Calculated properties

Formula; Symmetry; System; Method; Result
monoclinic ZrNa2TeO6; P2_1/c; -; r²SCAN; formation energy -2.25 eV per atom
Ba2Pt2BBr2; I4/mmm; -; a learned potential, on slabs that it relaxed and DFT didn't; "average surface energy of the equilibrium crystal shape from slabs relaxed with a machine-learned potential rather than DFT 0.39 J/m²; percentage area of the dominant form in the equilibrium habit, from slabs optimised with a machine-learned interatomic potential and not DFT 64 %; flatness of the Wulff construction from slabs optimized with a machine-learned interatomic potential and not with DFT 3.82; equilibrium crystal shape (ECS) elongation from MLFF-relaxed slabs without DFT relaxation 1; equilibrium morphology sphericity (slabs optimised by ML potential, not by DFT) 0.70"
orthorhombic TlCuHfS3 (thallium copper hafnium sulfide); Cmcm; -; HSE; computed minimum vertical gap between the valence and conduction bands 1.75 eV
tetragonal tungsten monoboride; -; (112) surface; r²SCAN; work function φ 4.78 eV
orthorhombic BaAl2Ge2 (barium aluminum germanide); Pnma; -; r²SCAN; formation energy -0.49 eV per atom
rhombohedral Al3IrO6 (aluminum iridium oxide); R3; -; r²SCAN; net magnetization 0.00 μ_B/atom
orthorhombic LaRe4Si2 (lanthanum rhenium silicide); Cmmm; -; GGA-PBE; mean atomic volume 17.6 Å3/atom
cubic AlPb2SbO6; Fm-3m; -; HSE; computed Eg 3.44 eV